Simulation summary

formula & space group & method & volume-normalised absorption cross-section of a small spherical particle in water over 400–700 nm [μm²/μm³] & volume-normalised absorption cross-section of a small spherical particle in water over 700–1350 nm [μm²/μm³] \\
\hline
monoclinic HfTaPt4 & C2/m & r2SCAN & 7.0 & 6.3 \\
cubic Ti2ZnGa & Fm-3m & r2SCAN & 15 & 3.9 \\
tetragonal Ca2RuAgN & P4/mmm & r2SCAN & 31 & 6.0 \\
orthorhombic Ba2MgPt2 & Ibam & r2SCAN & 18 & 9.5 \\
tetragonal PdAg5Au4 & P4/mmm & r2SCAN & 33 & 2.0 \\
orthorhombic MnCo5 & Cmmm & r2SCAN & 13 & 6.2 \\
rhombohedral Mn2Co4GaGe & R-3m & r2SCAN & 7.8 & 7.1 \\
L12-ordered CoPd3 & - & r2SCAN & 14 & 3.6 \\
tetragonal PrRh2B2C & I4/mmm & r2SCAN & 15 & 7.0 \\
La2Pt3Sb & Fmmm & r2SCAN & 15 & 4.5 \\
Ca3PdAl3Si2 & P-62m & r2SCAN & 15 & 4.7 \\
SrGe2 & P63mc & r2SCAN & 6.9 & 1.6 \\